First-principles data

Task: estimate the B3LYP-D4/C-PCM with no outer waters result for aqueous [Hg(C3H2O4)2(H2O)]²⁻ (distorted seesaw, singlet, ligand bound by 3 carboxyl O; ligand, in any protonation state: malonate).
Answer: shortest Hg–O(carboxyl) bond length 2.110 Å, d_max(Hg–O_carboxyl) 2.409 Å and Hg–Ow bond distance 2.620 Å